Formula  Space group  Method  Gap slope with pressure [meV/GPa]  Computed gap slope with log volume [eV]  Log moment slope with log volume  Hydrostatic bulk modulus [GPa]
MnAlCrO4 spinel  Imma  r2SCAN+U  -0.7  0.14  0.17  192